r²SCAN run on Ni7Ge3 in #12 finished: reflectivity for light of wavelength 450 nm = 49 %, reflectivity for light of wavelength 550 nm = 58 %, reflectivity for light of wavelength 633 nm = 61 %, reflectivity for light of wavelength 650 nm = 62 %